According to r2SCAN, Sn substituting for Te in stannite Cu2CdSiTe4 [I-42m] (1 in 16) has a lattice constant a of 6.130 Å, a lattice parameter c of 11.93 Å, a mean dopant-site bond length (CN = 4) of 2.638 Å and a change in cell volume per atom of 0.057 %.

According to MACE-MPA-0 (machine-learned potential), the v$_\text{Al}^{×}$ defect (next to 4 Al, 4 Ni and 4 Ti) in Al$_{5}$Ni$_{2}$TaTi$_{2}$ [P4/mbm] (40-atom cell, from the pure elements) has a defect formation enthalpy ΔH$_{f}$ of 1.24 eV.

At the OFR2 level, Au$_{3}$Rb$_{2}$CsSbAs [R3m] shows a volume of 31.7 A^3/atom.

At the HSE12 level, a thin (001)-oriented layer of Au$_{5}$Pd$_{4}$ (about 12 Å thick ({100} on the underlying cubic axes), with Ag for the outermost Au) shows an electron work function of 4.77 eV.

According to PBEsol, Cd$_{2}$SiGeP$_{4}$ [I$\bar{4}$] has a bulk elastic modulus of 79 GPa.

According to HSE06, the (010) face of AlInPSb [Cc] (4.2 Å film) has an average nearest-neighbour interatomic distance of 2.446 Å, a separation of the film's two opposite outermost atomic planes of 3.267 Å and a minimum nearest-neighbour distance of 2.294 Å.

According to PBEsol, the Nb$_\text{Ba}$ defect in RuLaBa$_{2}$O$_{6}$ [R$\bar{3}$] (1 in 8) (remark: not the ground state) has a total spin magnetic moment of the cell of 9 μ_B and a largest on-site spin moment of 1.271 μ_B.

At the HSE06 level, the (100) face of MgC$_{2}$ [P4$_{2}$/mnm] (11.8 Å film) shows an electron affinity of 3.77 eV.